Cu$_{8}$Cs$_{3}$Se$_{6}$ (C2/m), r2SCAN-optimized geometry with lattice parameters b < c < a by PBEsol -> product ρλ of resistivity and mean free path (constant mean free path, from the conductivity's mean over directions) 57.6 ×10⁻¹⁶ Ω m²
Ga-Zn-O in the amorphous phase (Ga:Zn at. ratio 1:1), Zn atom (bonded to 5 O; 3.95 Å from the defect) at an O vacancy (charge 0; the missing O was bonded to 1 Ga and 3 Zn; nearest metals Zn at 1.5 Å, Ga at 1.7 Å, Zn at 1.8 Å, Zn at 2.5 Å and Ga at 3.3 Å) by LAK on r2SCAN geometries (remark: such values missed their lab check; a learned potential made the glass) -> quadrupole coupling C_Q of ⁶⁷Zn -10.2 MHz